{"compound": "SrMgAuSi2", "space_group": "I-4m2", "method": "PBEsol", "remark": "without LO-TO splitting", "highest zone-center phonon frequency [cm-1]": 409}
{"compound": "Fe6InSi", "space_group": "#187", "method": "LDA", "theoretical band gap [eV]": 0.00}
{"compound": "AgCu2Bi4", "space_group": "#166", "method": "HSE06", "theoretical band gap [eV]": 0.00}
{"compound": "Nb4Co3", "space_group": "#191", "method": "r²SCAN", "density of states within about 0.2 eV of the Fermi level [states/eV per atom]": 0.909, "shear modulus (Hill average) [GPa]": 113.9, "Young's modulus (Hill average) [GPa]": 291.5, "elastic constant C11 [GPa]": 404.6, "elastic constant C12 [GPa]": 127.8, "elastic constant C13 [GPa]": 122.6}